Simulation summary

Task: estimate the transition-state theory on r2SCAN+rVV10 result for the reaction O-[C3H9Si]* + AlMe3 → O-AlMe2* + [C3H9Si]Me (AlMe3 = trimethylaluminium) at a full inhibitor layer of (dimethylamino)trimethylsilane (bound by SiMe3(NMe2) + H* → SiC3H9* + C2H7N; 2.8 per nm²), less one molecule per cell, on amorphous SiO2 with 4.1 OH/nm² (surface cell area 1.45 nm², p = 10 Pa) (remark: not checked against measurements; one patch of a glass that a learned potential made; the slab has a lower form; with estimated vibrations).
Answer: log10 of the net rate per site in s⁻¹, ignoring competing reactions (150 °C) -16.0, log10 of the net rate per site in s⁻¹, ignoring competing reactions (250 °C) -13.3 and log10 of the net rate per site in s⁻¹, ignoring competing reactions (350 °C) -11.4

Q: What does transition-state theory on optB88-vdW//r2SCAN+rVV10 give for the reaction Ru(dmbd)(CO)3 → C9H9O3Ru* + H* (by C-H scission; Ru(dmbd)(CO)3 = tricarbonyl(2,3-dimethylbutadiene)ruthenium) at a full inhibitor layer of acetylacetone (enol) (bound by Hacac → C5H7O2* + ½ H2; 2.5 per nm²) on clean ruthenium (0001) surface (surface cell area 1.57 nm², p = 10 Pa) (remark: not checked against measurements; a product has no bond to the surface, and might desorb; an unconfirmed saddle; assumes that the H is carried off; its electronic state is in doubt; with estimated vibrations)?
A: The log10 of the net rate per site in s⁻¹, ignoring competing reactions (150 °C) is -14.7, the log10 of the net rate per site in s⁻¹, ignoring competing reactions (250 °C) is -12.5 and the log10 of the net rate per site in s⁻¹, ignoring competing reactions (350 °C) is -10.9.

Task: estimate the transition-state theory on ωB97M-V//r2SCAN+rVV10 result for the reaction Mo(CO)6 → MoC6O6(NH2)* (in which the surface's Si-N bond parts, with what it took from the surface in brackets) at a full inhibitor layer of acetylacetone (enol) (bound by Hacac + NH2* → C5H7O2* + NH3; 3.4 per nm²), less one molecule per cell, on amorphous Si3N4, surface groups: 4.3 NH2/nm² + 4.3 NH/nm² (surface cell area 1.16 nm², p = 10 Pa) (remark: not checked against measurements; an unconfirmed saddle; its edge-sharing tetrahedra may be unusually reactive; one patch of a glass that a learned potential made; the product can fall back, so it assumes a further step that takes 1 s; the slab has a lower form; with estimated vibrations).
Answer: log10 of the net rate per site in s⁻¹, ignoring competing reactions (150 °C) -15.7, log10 of the net rate per site in s⁻¹, ignoring competing reactions (250 °C) -15.2 and log10 of the net rate per site in s⁻¹, ignoring competing reactions (350 °C) -14.9

Task: estimate the transition-state theory on r2SCAN+rVV10 result for the reaction [C5H4N]* + Hf(OtBu)4 → OtBu* + [C5H4N]Hf(OtBu)3* (Hf(OtBu)4 = tetrakis(tert-butoxo)hafnium) at a full inhibitor layer of pyridine (bound by pyridine → C5H4N* + ½ H2; 4.7 per nm²) on clean tungsten (110) surface (surface cell area 1.48 nm², p = 10 Pa) (remark: not checked against measurements; from a constrained structure, not a true saddle; the final products' energy is unknown; with estimated vibrations).
Answer: log10 of the net rate per site in s⁻¹, ignoring competing reactions (150 °C) -92.7, log10 of the net rate per site in s⁻¹, ignoring competing reactions (250 °C) -76.4 and log10 of the net rate per site in s⁻¹, ignoring competing reactions (350 °C) -65.3

Task: estimate the transition-state theory on ωB97M-V//r2SCAN+rVV10 result for the reaction O-H* + Ru(chd)(CO)3 → O-Ru(CO)3(chd·H)* (Ru(chd)(CO)3 = tricarbonyl(1,3-cyclohexadiene)ruthenium) on amorphous Al2O3 with 7.2 OH/nm² (surface cell area 1.11 nm², p = 10 Pa) (remark: r2SCAN+rVV10 missed its lab check on sticking probabilities; a lower path may exist; one patch of a glass that a learned potential made; the product can fall back, so it assumes a further step that takes 1 s; the slab has a lower form; with estimated vibrations).
Answer: log10 of the net rate per site in s⁻¹, ignoring competing reactions (150 °C) -14.9, log10 of the net rate per site in s⁻¹, ignoring competing reactions (250 °C) -14.8, log10 of the net rate per site in s⁻¹, ignoring competing reactions (350 °C) -14.6 and log10 of the net rate per site in s⁻¹, ignoring competing reactions (450 °C) -14.5

Task: estimate the transition-state theory on rev-vdW-DF2//r2SCAN+rVV10 result for the reaction HfCp(NMe2)3 → C11H22HfN3* + H* (by C-H scission; HfCp(NMe2)3 = (cyclopentadienyl)tris(dimethylamido)hafnium) on clean copper (111) surface (surface cell area 0.88 nm², p = 10 Pa) (remark: this method missed its lab check on sticking probabilities; assumes that the H is carried off; crowded by its periodic images).
Answer: log10 of the net rate per site in s⁻¹, ignoring competing reactions (150 °C) 2.5, log10 of the net rate per site in s⁻¹, ignoring competing reactions (250 °C) 1.6, log10 of the net rate per site in s⁻¹, ignoring competing reactions (350 °C) 0.9 and log10 of the net rate per site in s⁻¹, ignoring competing reactions (450 °C) 0.5

Q: What does transition-state theory on HSE06-D3(BJ)//r2SCAN+rVV10 give for the reaction O-H* + RuCpEt(CO)2 → O-Ru(C5H5)(CO)2* + C2H6 (RuCpEt(CO)2 = dicarbonyl(cyclopentadienyl)(ethyl)ruthenium) on a-WO3 surface (4.1 OH nm⁻²) representing the native oxide of tungsten (surface cell area 1.46 nm², p = 10 Pa) (remark: r2SCAN+rVV10 missed its lab check on sticking probabilities; a lower path may exist; one patch of a glass that a learned potential made)?
A: The log10 of the net rate per site in s⁻¹, ignoring competing reactions (150 °C) is 1.5, the log10 of the net rate per site in s⁻¹, ignoring competing reactions (250 °C) is 1.0, the log10 of the net rate per site in s⁻¹, ignoring competing reactions (350 °C) is 0.7 and the log10 of the net rate per site in s⁻¹, ignoring competing reactions (450 °C) is 0.5.

Task: estimate the transition-state theory on ωB97M-V//r2SCAN+rVV10 result for the reaction [C4H10O3P]H* + Hf(NEtMe)4 → [C4H10O3P]Hf(NEtMe)3* + HNEtMe (Hf(NEtMe)4 = tetrakis(ethylmethylamido)hafnium) at a full inhibitor layer of butylphosphonic acid (bound by BuPO3H2 + OH* → PC4H10O3* + H2O; 3.3 per nm²) on amorphous HfO2 with 6.7 OH per nm² (1.19 nm² cell, gas at 10 Pa) (remark: not checked against measurements; from a constrained structure, not a true saddle; one patch of a glass that a learned potential made; with estimated vibrations).
Answer: log10 of the net rate per site in s⁻¹, ignoring competing reactions (150 °C) -3.6, log10 of the net rate per site in s⁻¹, ignoring competing reactions (250 °C) -4.3 and log10 of the net rate per site in s⁻¹, ignoring competing reactions (350 °C) -4.7

Q: What does transition-state theory on r2SCAN+rVV10 give for the reaction Ru(PhEt)(Et-chd) → Ru(PhEt)* + Et-chd (Ru(PhEt)(Et-chd) = (1-ethyl-1,4-cyclohexadiene)(ethylbenzene)ruthenium) on monoclinic ZrO2(-111), hydroxylated (4.5 bridging OH per nm²) (surface cell area 1.33 nm², p = 10 Pa) (remark: this method missed its lab check on sticking probabilities; a lower path may exist; a structure isn't fully relaxed; with estimated vibrations)?
A: The log10 of the net rate per site in s⁻¹, ignoring competing reactions (150 °C) is -15.5, the log10 of the net rate per site in s⁻¹, ignoring competing reactions (250 °C) is -12.9, the log10 of the net rate per site in s⁻¹, ignoring competing reactions (350 °C) is -11.0 and the log10 of the net rate per site in s⁻¹, ignoring competing reactions (450 °C) is -9.7.

Task: estimate the transition-state theory on rev-vdW-DF2//r2SCAN+rVV10 result for the reaction SiMe3(NEt2) → SiMe3* + NEt2* (SiMe3(NEt2) = (diethylamino)trimethylsilane) on clean molybdenum (110) surface (surface cell area 1.12 nm², p = 10 Pa) (remark: this method missed its lab check on sticking probabilities; crowded by its periodic images; with estimated vibrations).
Answer: log10 of the net rate per site in s⁻¹, ignoring competing reactions (150 °C) 2.1, log10 of the net rate per site in s⁻¹, ignoring competing reactions (250 °C) 1.0, log10 of the net rate per site in s⁻¹, ignoring competing reactions (350 °C) 0.2 and log10 of the net rate per site in s⁻¹, ignoring competing reactions (450 °C) -0.4